Calculated properties

formula & symmetry & system & method & remark & smaller of the 2 distinct ionization energies [eV] & ionisation potential, upper of its 2 distinct values [eV] \\
\hline
cubic AlSb(111) & #216 & step-cut slab, t = 21.4 Å, 2D cell parameters 8.73 Å, 8.73 Å and 60° & r2SCAN meta-GGA & the clean faces are a reconstruction, which may need heat to form; may depend on the slab's thickness; may be a surface state & 4.42 & 4.71 \\